Calculated properties

formula; space group; case; method; result
Pd2AlSn; P21/c; -0.8% uniaxial strain along [001]; r2SCAN meta-GGA; "density of states within about 0.4 eV of the Fermi level 0.263 states/eV per atom; energy relative to the unstrained cell 0.368 meV/atom; uniaxial stress, positive in tension -0.895 GPa"
PtSbS; P213; at 6 GPa; MS-PBEl; density of states within about 0.4 eV of the Fermi level 0.399 states/eV per atom
PtNb2S6; P1; -; optB88-vdW; density of states within about 0.4 eV of the Fermi level 0.397 states/eV per atom
Co8InSiAl6; Fmmm; no spin; r2SCAN meta-GGA; density of states within about 0.4 eV of the Fermi level 0.564 states/eV per atom
Ge3Sb2Se2Te4; R3m; -; DFT-LDA; density of states within about 0.4 eV of the Fermi level 0.243 states/eV per atom
WCoGe; Pnma; -; vdW-DF3-opt1; density of states within about 0.4 eV of the Fermi level 0.713 states/eV per atom
Cu2CoS3; Pmmn; -; r2SCAN meta-GGA; density of states within about 0.4 eV of the Fermi level 0.590 states/eV per atom
CrRu2Ni9; P4/mmm; -; OFR2; "density of states within about 0.4 eV of the Fermi level 1.359 states/eV per atom; spin polarisation near the Fermi level -9.51 %; largest spin moment on one atom 2.686 μB"
Sn5Zn2Se3Te4; Imm2; -; r2SCAN meta-GGA; density of states within about 0.4 eV of the Fermi level 0.151 states/eV per atom
Ga2Al6N4Sb3As; Cm; +1.5% uniaxial strain along [010]; DFT (PBEsol); "density of states within about 0.4 eV of the Fermi level 0.239 states/eV per atom; energy relative to the unstrained cell 1.026 meV/atom; uniaxial stress, positive in tension 1.208 GPa"
ordered MnAu5Al0.5In0.5; I4/mmm; spins alternating (101) planes; DFT-LDA; "density of states within about 0.4 eV of the Fermi level 0.548 states/eV per atom; largest spin moment on one atom 3.950 μB"
BaMg2; C2/c; -; BEEF-vdW; density of states within about 0.4 eV of the Fermi level 0.954 states/eV per atom